Computed values

| crystal | space group | theory | magnetisation [T] | spin polarisation at Fermi level [%] |
|---|---|---|---|---|
| MnNi2PtN | P4/mmm | r2SCAN | 0.13 | -27 |
| CaLa2Rh | R-3m | r2SCAN | 0.036 | 10 |
| Ca2Co12As7 | P-6 | r2SCAN | 0.34 | 19 |
| NiRhCu4 | P4/mmm | r2SCAN | 0.13 | -22 |